Calculations on the Zn vacancy paired with W replacing In (V$_{Zn}$–W$_{In}$) in InGaZnO$_4$ (space group P2/m) (Ga and Zn ordered in rows, charge 0, spin 1/2, on the In site with 6 O at a mean 2.19 Å, about C1 symmetry, nucleus: In with 6 O at 2.15 to 2.23 Å, 3.34 Å from the atom with the most spin) with HSE06 hybrid DFT (remark: sensitive to the k-mesh; the isotropic part lacks core polarization) yield a principal ¹¹⁵In hyperfine value (smallest in size) of 405 MHz, a principal ¹¹⁵In hyperfine value (middle in size) of 406 MHz and a principal ¹¹⁵In hyperfine value (largest in size) of 420 MHz.
Calculations on Te on O's site in bixbyite In2O3 (space group Ia-3) (charge +1, spin 1/2, about C1 symmetry, nucleus: In with 6 O at 2.13 to 2.22 Å, 5.51 Å from the atom with the most spin) with HSE06 hybrid DFT (remark: this charge is never the stable one; the isotropic part lacks core polarization) yield a principal ¹¹⁵In hyperfine value (smallest in size) of 47.0 MHz, a principal ¹¹⁵In hyperfine value (middle in size) of 47.2 MHz and a principal ¹¹⁵In hyperfine value (largest in size) of 51.9 MHz.
With HSE06 hybrid DFT, we obtain for a H interstitial paired with In replacing Hf (H$_{i}$–In$_{Hf}$) in baddeleyite-type HfO$_2$ (charge -1, spin 1/2, about C1 symmetry, nucleus: In with 7 O at 2.09 to 2.37 Å, part of the defect, 4.22 Å from the atom with the most spin) (remark: this charge is never the stable one; the isotropic part lacks core polarization) a principal ¹¹⁵In hyperfine value (smallest in size) of 5.20 MHz, a principal ¹¹⁵In hyperfine value (middle in size) of 5.31 MHz and a principal ¹¹⁵In hyperfine value (largest in size) of 5.80 MHz.